At the r²SCAN level, sodium europium vanadium oxide (NaEuVO₄) (space group Cmcm) shows a principal EFG component Vzz at the Na site of -1.36 ×10²¹ V/m², a ηQ(Na) of 0.48, a Na quadrupolar coupling magnitude of 3.43 MHz, a maximum sodium nuclear quadrupole resonance (NQR) frequency of 1.78 MHz, a principal EFG component Vzz at the Eu site of 6.22 ×10²¹ V/m² and a ηQ(Eu) of 0.12.